DFT results

| compound | space group | case | functional | mean outward relaxation of the nearest neighbours around the defect [Å] | maximum displacement of a host atom from its unrelaxed position [Å] |
|---|---|---|---|---|---|
| Ti2SiAs3 | P-4m2, #115 | neutral missing Si atom (VSi), 24 atoms/cell | r2SCAN | -0.011 | 0.076 |